Simulation summary

Compound, Case, Method, Remark, Mo 3d5/2 XPS peak position on a Fermi-referenced binding-energy scale calibrated with one measured line [eV], ΔEB(Mo 3d5/2) relative to the substrate line [eV]
clean Mo(110), "surface Mo atom (bonded to 10 Mo, and to F of the adsorbate; level with the adsorbate-free surface's top heavy atom; one of 5 alike) beside the adsorbed product of the step WF6 → WF5* + F*, adsorbate coverage of 0.89 per nm²", PBEsol ΔSCF on r2SCAN+rVV10 geometries, "its lab check passed, but had no case like this; the product may have lower forms", 227.77, -0.12